First-principles data

a 2-atom W cluster on bare TiN(111), ending in Ti, lowest flat-lying form by PBEsol (remark: includes a change of the slab's own moment; the program warned about an electronic state; the slab's magnetism may be an artefact) => minimum W-W interatomic distance in the cluster 2.28 Å, shortest distance to a surface Ti atom 2.48 Å, Q_Bader of the cluster -1.37 e, sum of the Hirshfeld spin moments of the cluster atoms 0.0 Bohr magnetons, energy to detach the cluster from the support with its shape held frozen (positive if bound) 9.55 eV
W_2 adsorbed on pristine β-Si3N4(0001), lowest heaped or upright form by r2SCAN+rVV10 (remark: an atom lies within the surface; the surface is metastable, as it has a lower form) => minimum W-W interatomic distance in the cluster 2.15 Å, shortest distance to a surface N atom 2.31 Å, Q_Bader of the cluster 2.30 e, sum of the Hirshfeld spin moments of the cluster atoms 0.0 Bohr magnetons, energy to detach the cluster from the support with its shape held frozen (positive if bound) 9.38 eV
a 3-atom W cluster on monolayer WS2, lowest flat-lying form by r2SCAN+rVV10 (remark: the flat form isn't level) => minimum W-W interatomic distance in the cluster 2.20 Å, shortest distance to a surface S atom 2.30 Å, Q_Bader of the cluster 1.27 e, sum of the Hirshfeld spin moments of the cluster atoms 0.1 Bohr magnetons, energy to detach the cluster from the support with its shape held frozen (positive if bound) 3.35 eV
3-atom W cluster on Si(100)-(2×1):H with one H on each dimer atom, lowest form found, including any reaction with the surface by r2SCAN+rVV10 (remark: an atom lies within the surface; it reacts with the surface, and a lower structure may well be missing) => minimum W-W interatomic distance in the cluster 2.42 Å, shortest distance to a surface H atom 1.72 Å, sum of the Hirshfeld spin moments of the cluster atoms 0.0 Bohr magnetons, energy to detach the cluster from the support with its shape held frozen (positive if bound) 10.57 eV